With DFT-HSE06, we obtain for cubic manganese hexafluorozirconate (remark: doubtful: two programs disagree under PBEsol) a softest optical mode frequency at q = 0 (negative if unstable) of 28.09 cm⁻¹.
With DFT-r2SCAN, we obtain for Mo<sub>2</sub>Ge (molybdenum germanide) [#129] (in the unit cell of Ti<sub>2</sub>Ge) (remark: without LO-TO splitting) a maximum zone-center phonon frequency (no LO-TO splitting) of 254 cm⁻¹.
Calculations on isokite (CaMgPO<sub>4</sub>F) with DFT-HSE06 yield a volume of 11.5 Å³/atom.
With DFT-PBEsol, we obtain for the Li-Y-Au-Tl compound LiYAuTl [#216] an incompressibility of 80 GPa.
With DFT-PBEsol, we obtain for Ti<sub>2</sub>WC<sub>2</sub>Si [#187] (remark: without LO-TO splitting) a maximum zone-center phonon frequency (no LO-TO splitting) of 679 cm⁻¹.
In the lab, Ca3Bi2 (phase not stated) shows a formation enthalpy of -126 kcal/mol, or -1.09 eV/atom (298 K). Calculations on calcium bismuthide [#148] with r²SCAN+D4 (remark: doubtful: it includes the strain energy of another functional's geometry) yield a ΔH<sub>f</sub> of -1.05 eV atom⁻¹.
With MACE-MPA-0 (machine-learned potential), we obtain for LaYMn2Fe2P4 [C222] (remark: without LO-TO splitting) a maximum zone-center phonon frequency (no LO-TO splitting) of 359 cm⁻¹.
Calculations on CsNaWCl<sub>6</sub> (cesium sodium tungsten chloride) [#149] with MVS yield a computed bandgap of 0.00 eV.
With DFT-PBEsol, we obtain for CdSn<sub>2</sub>O<sub>5</sub> (cadmium tin oxide) [#63] an electron effective mass m* of 0.18 m₀.
With DFT-HSE06, we obtain for the Sr-Mg-Ag-Sn compound SrMgAgSn<sub>2</sub> [#119] (-3% axial strain in the [001] direction) a softest optical mode frequency at q = 0 (negative if unstable) of 36.04 cm⁻¹.
With MACE-MPA-0 (machine-learned potential), we obtain for the Pt-Ni-Cu-Al compound PtNiCuAl<sub>3</sub> [#99] an elastic stiffness coefficient c<sub>44</sub> of 85.15 GPa, a Poisson's ratio (Voigt–Reuss–Hill average) of 0.379, a polycrystalline longitudinal sound velocity of 5.170 km s⁻¹, a transverse acoustic velocity v<sub>T</sub> in polycrystalline form of 2.284 km s⁻¹ and a Debye temperature (elastic) of 325.0 K.
With SCAN, we obtain for the Ti-Cu-Al compound TiCuAl [#71] (remark: doubtful: it includes the strain energy of another functional's geometry) a ΔH<sub>f</sub> of -0.36 eV atom⁻¹.
Calculations on ordered Cd<sub>0.75</sub>Zn<sub>0.25</sub>S [#215] with PET-OMat-S+D3(BJ) (machine-learned potential) yield a volume of 23.6 Å³/atom.
With DFT (LDA), we obtain for Hf<sub>2</sub>CSb [#166] a volume of 16.8 Å³/atom.
Calculations on the Ti-Nb-Al compound TiNbAl<sub>4</sub> [#38] with DFT-r2SCAN yield a volume of 15.9 Å³/atom.
With DFT-HSE06, we obtain for the Nb-Au compound Nb<sub>3</sub>Au<sub>2</sub> [#139] (+1.2% biaxial strain parallel to (001)) a computed bandgap of 0.00 eV.
With DFT-HSE06, we obtain for ordered Zr<sub>0.5</sub>Ti<sub>1.5</sub>Pd [#38] a ΔH<sub>f</sub> of -0.50 eV atom⁻¹.
With DFT-HSE06, we obtain for the Ca-Cd-In compound Ca<sub>2</sub>CdIn [#123] a computed bandgap of 0.00 eV.
With BLYP, we obtain for the Ba-La compound BaLa [#187] (in the unit cell of BaSr) a computed bandgap of 0.00 eV.
With DFT-r2SCAN, we obtain for BaCaZn2Ag2 [P-3m1] (remark: doubtful) an intraband plasma energy for polarisation parallel to the c axis of 2.334 eV and a bulk resistivity × MFP, c direction of 38.77 10⁻¹⁶ Ω m².
With DFT-r2SCAN, we obtain for FrK2F3 [P-3m1] a cell length a of 3.970 Å, a unit-cell edge length c of 9.696 Å, a D<sub>calc</sub> of 4.495 g/cm^3, an average nearest-neighbor distance of 2.760 Å, a shortest F–X distance (X in the first shell) of 2.709 Å and a maximum first-shell F–neighbour separation r<sub>max</sub> of 3.011 Å.
With GW (G₀W₀@r²SCAN), we obtain for RbScO<sub>2</sub> (rubidium scandium oxide) [#194] (pressure: 4.5 GPa) a computed bandgap of 5.64 eV.
With DFT-r2SCAN, we obtain for HfPd5 [Cmmm] (on the lattice of TiPd5) an average nearest-neighbor distance of 2.732 Å and a mean bond length between the Hf site and its 12 nearest neighbours of 2.753 Å.
Calculations on ordered Mg<sub>0.4</sub>Cd<sub>0.6</sub>S [#44] with DFT-r2SCAN (remark: without LO-TO splitting) yield a maximum zone-center phonon frequency (no LO-TO splitting) of 355 cm⁻¹.
With DFT-r2SCAN, we obtain for ordered In<sub>0.25</sub>Al<sub>0.5</sub>Ga<sub>0.25</sub>As<sub>0.5</sub>Sb<sub>0.5</sub> [#6] (-1.5% biaxial strain parallel to (010)) a ΔE vs. the undeformed cell of 4.839 meV/atom and an average of the two in-plane principal stresses (tension taken as positive) of -1.901 GPa.
With PBEsol+D3(BJ), we obtain for CsHgBrICl [#11] (remark: doubtful: it includes the strain energy of another functional's geometry) a ΔH<sub>f</sub> of -1.24 eV atom⁻¹.
With DFT-PBEsol, we obtain for ordered PbHg<sub>0.5</sub>Zn<sub>1.5</sub>O<sub>3</sub> [#156] a volume of 15.2 Å³/atom.
With MACE-MPA-0 (machine-learned potential), we obtain for the La-Cu-Ga compound LaCu<sub>2</sub>Ga<sub>3</sub> [#191] an incompressibility of 82 GPa.
With MACE-MPA-0 (machine-learned potential), we obtain for the Ni-Fe compound NiFe [#65] a softest optical mode frequency at q = 0 (negative if unstable) of 144.7 cm⁻¹.
Measurements on LaYO3 (Pnma) find a static permittivity of 29 (film, La2O3 and Y2O3 combined 1:1). Calculations on perovskite lanthanum yttrium oxide (+1.2% biaxial strain parallel to (001)) with DFT-r2SCAN yield a static relative permittivity of 36.8.
With PET-OMAD-S (machine-learned potential), we obtain for Zn<sub>3</sub>SnTe<sub>4</sub> (zinc tin telluride) [#121] (remark: without LO-TO splitting) a maximum zone-center phonon frequency (no LO-TO splitting) of 188 cm⁻¹.
With DFT (LDA), we obtain for Al<sub>5</sub>NPAs<sub>3</sub> [#8] a computed bandgap of 0.58 eV.